First-principles data

At the r2SCAN level, Pa2AsON (#156) shows a L* of 70, a redness (a*) of -10, a CIELAB b* (+ yellow, − blue) of 5 and a C*ab of 11.

According to r2SCAN, SrCaZn (I4mm) has a L* of 88, a redness (a*) of -6, a CIELAB b* (+ yellow, − blue) of 19 and a C*ab of 20.

According to r2SCAN, YMgRu (#14) has a L* of 80, a redness (a*) of 1, a CIELAB b* (+ yellow, − blue) of 0.00 and a C*ab of 1.

At the r2SCAN level, Y4IrAg (#216) shows a L* of 79, a redness (a*) of 0.00, a CIELAB b* (+ yellow, − blue) of -4 and a C*ab of 4.